Computed values

DD-PBE0 on HSE06 geometries run on 2H-aluminum nitride, C_N center, charge 0, spin 1/2, about Cs symmetry, nucleus: C with 4 Al at 1.93 to 2.03 Å, part of the defect and with the most spin finished: A_iso(¹³C) = 17.9 MHz, anisotropic ¹³C HFC A_aniso (A∥ = A_iso + 2A_aniso) = 55.2 MHz, Voronoi spin population of the atom = 0.614 electrons
scalar-relativistic MP2 run on free pair of neutral cobalt and selenium atoms, lowest state identified, atoms colliding head-on, vs. initial relative kinetic energy (remark: not checked against measurements; less sure, as one determinant describes the pair poorly) finished: distance of closest approach at 1 eV = 1.668 angstrom, distance of closest approach at 100 eV = 0.993 angstrom
HSE06-D3(BJ)//r2SCAN+rVV10 run on clean NiO(100) surface, cell area 1.38 nm² finished: VBM position of the slab on the absolute vacuum scale = -5.58 eV, vacuum-aligned CBM energy of the slab = -1.87 eV
r2SCAN with HSE06 band edges run on zircon-type ZrSiO4, Br_O center (remark: such peaks were too low in GaN; this method missed its lab check on levels) finished: photoluminescence peak energy for radiative recombination of a valence-band hole with the defect in charge state -1 = 3.13 eV
scalar-relativistic MP2 run on free pair of neutral copper and germanium atoms, lowest state identified, atoms colliding head-on, vs. initial relative kinetic energy (remark: not checked against measurements) finished: distance of closest approach at 1000 eV = 0.562 angstrom
transition-state theory on r2SCAN+rVV10 run on amorphous SiO2 film surface with an areal OH density of 4.1/nm², reaction O-H* + MoCl5 → O-MoCl4* + HCl at a full inhibitor layer of pinacolborane (bound by HBpin + H* → BC6H12O2* + H2; 2.8 per nm²), less one molecule per cell,, surface cell area 1.45 nm², p = 10 Pa (remark: not checked against measurements; one patch of a glass that a learned potential made; the slab has a lower form; with estimated vibrations) finished: Arrhenius activation energy of the reaction from the adsorbed state at 400 °C = 0.91 eV, log10(A / s⁻¹) for the reaction from the adsorbed state at 400 °C = 12.1, log10 k_fwd (k_fwd in s⁻¹, adsorbed reactant) at 400 °C = 5.3, common logarithm of the rate coefficient for the reverse process (per second) at 400 °C = 8.8, Arrhenius activation energy for desorption of the gaseous product at 400 °C = 0.32 eV, log10 of the prefactor of desorption of the gaseous product in s⁻¹ at 400 °C = 14.3
r2SCAN+rVV10 run on 5-layer stack of BN in Ab Ba Cb Bc Cb stacking, sites labeled bottom to top, uppercase for anions and lowercase for cations finished: vertical distance between the adjacent surface atomic planes of layers 1 and 2, counted from the bottom = 3.289 angstrom, vertical distance between the adjacent surface atomic planes of layers 2 and 3, counted from the bottom = 3.262 angstrom, vertical distance between the adjacent surface atomic planes of layers 3 and 4, counted from the bottom = 3.269 angstrom, vertical distance between the adjacent surface atomic planes of layers 4 and 5, counted from the bottom = 3.285 angstrom
HSE06 on r2SCAN geometries run on low-density amorphous structure of InGaZnO4 at 4.75 grams per cubic centimetre, Zn atom (bonded to 4 O; 3.94 Å from the defect) at an O vacancy holding one H (charge -1; as H on metal; the missing O was bonded to 2 In and 1 Ga; nearest metals Ga at 1.7 Å, In at 2.6 Å, Ga at 3.2 Å, Zn at 3.3 Å and In at 3.5 Å) (remark: such values missed their lab check; a learned potential made the glass; it may ionize in a larger cell; metals trap two of the electrons, and in HSE06 such forms are almost never as stable as charge +1) finished: ⁶⁷Zn quadrupolar coupling constant C_Q = 29.7 MHz
PBE0-D3(BJ) on r2SCAN+rVV10 geometries run on organosilicate glass (SiCOH) with CH3/Si = 1/3 (Si30C10O55H30 model), one NO molecule, at the minimum-energy site of one simulation cell, centre 2.2 Å from the closest atom of the guest-free glass, closest contact O···H = 2.57 Å (remark: not checked against measurements; the glass is a bond-switching model; the search can miss sites where the gas takes an electron or reacts; a lower site may be missing) finished: E_sol (vs. free gas, < 0 if bound) = -0.19 eV
rev-vdW-DF2 with HSE06 band edges run on GeSi3 (P-4m2), La on Si's site, an ordered alloy, on the 2g site with 2 Si + 2 Ge neighbours at a mean 2.38 Å, with the pure elements as reservoirs (remark: not converged with the cell's size; not checked against measurements) finished: defect formation energy E^f for a mid-gap Fermi level = 2.07 eV, favoured charge state with the Fermi energy at the middle of the band gap = -1 e
ωB97M-V//ωB97X-D3(BJ) run on Fe(C2H4)(CO)2 + CO dissociation channel of the isolated Fe(C2H4)(CO)3 molecule (remark: not checked against measurements; a ground state's spin is unsure) finished: dissociation energy at 0 K = 0.97 eV
r2SCAN ΔSCF on r2SCAN+rVV10 geometries run on amorphous HfO2 with 6.7 OH per nm², surface Hf atom (bonded to 6 O and H; 3.3 Å below the adsorbate-free surface's top heavy atom) beside intact adsorbed SiH3(NiPr2), coverage 0.84 per nm² (remark: its lab check passed, but had no case like this; one small patch, and a learned potential made the glass; its calibration, in a metal, may not carry over; less sure for a transition metal in a compound) finished: Hf 4f7/2 binding energy (referenced to the vacuum level of the adsorbate-free surface, calibrated to one measured line) = 20.73 eV
r2SCAN+rVV10 run on I-covered NiAl(110) at a coverage of 1.1 I atoms/nm², starting from the clean surface, reaction HI(g) → I(surface) + 1/2 H2(g), cell area 0.92 nm² (remark: this method missed its lab check) finished: average reaction energy from zero to this coverage = -1.77 eV
r²SCAN run on Σ75 (7-51)[11-2] symmetric tilt grain boundary in fcc Cu (remark: this method missed its lab check) finished: grain-boundary energy γ_GB = 0.715 J m⁻², area-normalised excess volume = 0.24 angstrom
HSE06 on r2SCAN geometries run on amorphous indium gallium zinc oxide with an atomic ratio of In:Ga:Zn = 1:3:6, Zn atom (neighbours O at 1.91, 1.93 and 1.98 Å; nearest metal Zn at 2.87 Å; 3.93 Å from the defect) at an O vacancy holding one H (charge 0; as H on metal; the missing O was bonded to 1 Ga and 3 Zn; nearest metals Zn at 1.8 Å, Ga at 1.9 Å, Zn at 2.2 Å, Zn at 2.7 Å and Zn at 3.5 Å) (remark: not checked against measurements; a learned potential made the glass; it may ionize in a larger cell; the isotropic part lacks core polarization; this form is never the stable one in HSE06) finished: isotropic HFCC of ⁶⁷Zn = 71.9 MHz, ⁶⁷Zn hyperfine coupling A_xx (smallest-magnitude principal value) = 66.7 MHz, intermediate-magnitude principal value of the ⁶⁷Zn hyperfine tensor = 68.8 MHz, ⁶⁷Zn HFC tensor principal value of greatest magnitude = 80.2 MHz
ωB97M-V without VV10//ωB97X-D3(BJ) run on gaseous PPhCl2, name: dichloro(phenyl)phosphine (remark: not checked against measurements) finished: isotropic static electronic polarizability = 18.5 Å^3
PBE0-D3(BJ)//ωB97X-D3(BJ) run on dissociative electron attachment to gas-phase LuF2 yielding F⁻ and LuF (remark: not checked against measurements) finished: thermodynamic energy threshold E_thr at 0 K = 2.58 eV
HSE06 (relaxed in HSE06) run on interstitial F in amorphous In-Zn oxide (In:Zn = 1:5), at a site where it rests at charge -1 as a fluoride ion, with F bonded to Zn at 1.94 Å, In at 2.31 Å, Fermi level at the conduction band minimum, against ½F2 (remark: a learned potential made the glass; not checked against measurements; one site in one model) finished: energy of formation for charge state -1 = -3.35 eV
r2SCAN+rVV10 run on bare Ru(0001) surface, reaction BuNH2 → C4H10N* + H* (by N-H scission; BuNH2 = butylamine), supercell area of 1.01 nm² (remark: not checked against measurements) finished: reaction energy before product desorption, relative to the separated reactants = -2.02 eV
optB88-vdW//rev-vdW-DF2 run on adlayer of PhMe on Mo(110), A = 1.12 nm² (remark: not checked against measurements) finished: mean adsorption energy per adsorbate at 0.9 per nm² (negative values mean binding) = -2.39 eV, mean adsorption energy per adsorbate at 1.8 per nm² (negative values mean binding) = -2.32 eV, mean adsorption energy per adsorbate at 2.7 per nm² (negative values mean binding) = -1.80 eV
PBEsol run on zinc-blende GaAs (F-43m), Zn migration by the interstitial mechanism, path: the lowest for long-range travel, charge +2 (remark: the same calculation in r2SCAN missed its lab check) finished: lowest principal value of the elastic dipole difference, saddle point minus orientation-averaged ground state (positive = expansive) = -0.6 eV, middle eigenvalue of ΔP = P_saddle − ⟨P_ground state⟩, with ⟨ ⟩ the average over orientations (positive for lattice expansion) = 0.6 eV, highest principal value of the activation elastic dipole tensor (saddle point minus orientation-averaged ground state, positive for expansion) = 0.6 eV
HSE06-D3(BJ)//r2SCAN+rVV10 with a ωB97M-V cluster correction run on Si0.5Ge0.5(100)-(2×1) with one Cl per dimer atom, etch step (*Ge)(*Si)SiCl2 + HCl(g) → (*Ge)SiCl3 + *SiH (HCl breaking the Si-Si back bond; once the site has reacted with 1 Cl2), cell area 1.22 nm² (remark: r2SCAN+rVV10 missed its lab check on barriers; includes the strain of a crowded layer; one random arrangement of the alloy) finished: E_a from the adsorbed state = 1.86 eV, transition-state energy relative to the separated reactants = 1.69 eV, reverse barrier = 2.90 eV, highest overall barrier between any state and a later state on the energy profile = 1.86 eV
r2SCAN-D4//PBE0-D3(BJ) run on gas-phase reaction Hf(OMe)4 + NH3 → Hf(NH2)(OMe)3 + MeOH (remark: not checked against measurements) finished: heat of reaction at 298 K (ΔH, negative if exothermic) = 73.6 kJ/mol
RPBE on rescaled r2SCAN geometries run on cobalt aluminide (CoAl) (Pm-3m), interstitial C (C_i) diffusion (remark: not checked against measurements; run without spin, though r2SCAN would give the crystal moments) finished: classical energy barrier to three-dimensional migration (no ZPE) = 0.62 eV, ZPE-corrected 3D migration barrier (ZPE from r2SCAN) = 0.58 eV